Calculated properties

Crystal & Symmetry & Method & Result \\
\hline
NiRhPdPt & I-4m2 & r2SCAN meta-GGA & EFG tensor eigenvalue V_zz for Ni -1.27 ×10²¹ V/m²; (V_xx − V_yy)/V_zz at the Ni site 0.00; abs(C_Q) for Ni 4.96 MHz; position of the highest-frequency peak in the nickel NQR spectrum 2.48 MHz; EFG tensor eigenvalue V_zz for Rh -1.97 ×10²¹ V/m²; (V_xx − V_yy)/V_zz at the Rh site 0.00 \\
CoRu4Ga5 & P4/mmm & r2SCAN meta-GGA & EFG tensor eigenvalue V_zz for Co -3.38 ×10²¹ V/m²; (V_xx − V_yy)/V_zz at the Co site 0.58; abs(C_Q) for Co 34.4 MHz; position of the highest-frequency peak in the cobalt NQR spectrum 7.10 MHz \\
YbAsS & Pnma & r2SCAN meta-GGA & EFG tensor eigenvalue V_zz for As -14.3 ×10²¹ V/m²; (V_xx − V_yy)/V_zz at the As site 0.60; abs(C_Q) for As 107 MHz; position of the highest-frequency peak in the arsenic NQR spectrum 56.8 MHz \\
Sc8C3OS3 & R-3m & r2SCAN meta-GGA & EFG tensor eigenvalue V_zz for S -2.23 ×10²¹ V/m²; (V_xx − V_yy)/V_zz at the S site 0.42; abs(C_Q) for S 3.74 MHz; position of the highest-frequency peak in the sulfur NQR spectrum 1.92 MHz \\
Mg3RhGa & Cmcm & r2SCAN meta-GGA & EFG tensor eigenvalue V_zz for Rh 0.13 ×10²¹ V/m²; (V_xx − V_yy)/V_zz at the Rh site 0.63; EFG tensor eigenvalue V_zz for Ga -13.8 ×10²¹ V/m²; (V_xx − V_yy)/V_zz at the Ga site 0.12; abs(C_Q) for Ga 56.9 MHz; position of the highest-frequency peak in the gallium NQR spectrum 28.5 MHz \\
Ca6CuAg5 & Cmmm & r2SCAN meta-GGA & EFG tensor eigenvalue V_zz for Cu 0.24 ×10²¹ V/m²; (V_xx − V_yy)/V_zz at the Cu site 0.05; abs(C_Q) for Cu 1.25 MHz; position of the highest-frequency peak in the copper NQR spectrum 0.626 MHz \\
Zr4RhCu & P4/mmm & r2SCAN meta-GGA & EFG tensor eigenvalue V_zz for Rh -3.15 ×10²¹ V/m²; (V_xx − V_yy)/V_zz at the Rh site 0.00; EFG tensor eigenvalue V_zz for Cu -4.08 ×10²¹ V/m²; (V_xx − V_yy)/V_zz at the Cu site 0.00; abs(C_Q) for Cu 21.7 MHz; position of the highest-frequency peak in the copper NQR spectrum 10.9 MHz \\
CrVSe3 & R-3 & r2SCAN meta-GGA & EFG tensor eigenvalue V_zz for Cr 0.58 ×10²¹ V/m²; (V_xx − V_yy)/V_zz at the Cr site 0.00; abs(C_Q) for Cr 2.10 MHz; position of the highest-frequency peak in the chromium NQR spectrum 1.05 MHz; EFG tensor eigenvalue V_zz for V 4.84 ×10²¹ V/m²; (V_xx − V_yy)/V_zz at the V site 0.00 \\
K3Tl2PaSe6 & C2/m & r2SCAN+rVV10 & EFG tensor eigenvalue V_zz for Tl -1.31 ×10²¹ V/m²; (V_xx − V_yy)/V_zz at the Tl site 0.34 \\
La2MgMnO6 & R-3 & r2SCAN+U & EFG tensor eigenvalue V_zz for O 5.02 ×10²¹ V/m²; (V_xx − V_yy)/V_zz at the O site 0.29; abs(C_Q) for O 3.11 MHz; position of the highest-frequency peak in the oxygen NQR spectrum 0.917 MHz \\
ScHf3Zn4 & Pmmm & r2SCAN meta-GGA & EFG tensor eigenvalue V_zz for Sc 1.70 ×10²¹ V/m²; (V_xx − V_yy)/V_zz at the Sc site 0.41; abs(C_Q) for Sc 9.03 MHz; position of the highest-frequency peak in the scandium NQR spectrum 1.90 MHz \\
BaAuI6 & P-1 & r2SCAN+rVV10 & EFG tensor eigenvalue V_zz for Ba 3.07 ×10²¹ V/m²; (V_xx − V_yy)/V_zz at the Ba site 0.93; abs(C_Q) for Ba 17.5 MHz; position of the highest-frequency peak in the barium NQR spectrum 9.92 MHz \\
CaPdP2O7 & Imma & r2SCAN meta-GGA & EFG tensor eigenvalue V_zz for Ca -4.06 ×10²¹ V/m²; (V_xx − V_yy)/V_zz at the Ca site 0.23; abs(C_Q) for Ca 4.01 MHz; position of the highest-frequency peak in the calcium NQR spectrum 0.855 MHz; EFG tensor eigenvalue V_zz for P 4.94 ×10²¹ V/m²; (V_xx − V_yy)/V_zz at the P site 0.69 \\
KIn2AlCl6 & P-3m1 & r2SCAN+rVV10 & EFG tensor eigenvalue V_zz for K -2.37 ×10²¹ V/m²; (V_xx − V_yy)/V_zz at the K site 0.00; abs(C_Q) for K 3.46 MHz; position of the highest-frequency peak in the potassium NQR spectrum 1.73 MHz; EFG tensor eigenvalue V_zz for In -3.11 ×10²¹ V/m²; (V_xx − V_yy)/V_zz at the In site 0.00 \\
LaBr2Cl & P2_1/m & r2SCAN+rVV10 & EFG tensor eigenvalue V_zz for La -3.17 ×10²¹ V/m²; (V_xx − V_yy)/V_zz at the La site 0.75; abs(C_Q) for La 15.8 MHz; position of the highest-frequency peak in the lanthanum NQR spectrum 3.18 MHz; EFG tensor eigenvalue V_zz for Cl -4.54 ×10²¹ V/m²; (V_xx − V_yy)/V_zz at the Cl site 0.44 \\
La2YZnO & P4/mmm & r2SCAN meta-GGA & EFG tensor eigenvalue V_zz for O 0.17 ×10²¹ V/m²; (V_xx − V_yy)/V_zz at the O site 0.00; abs(C_Q) for O 0.104 MHz; position of the highest-frequency peak in the oxygen NQR spectrum 0.031 MHz \\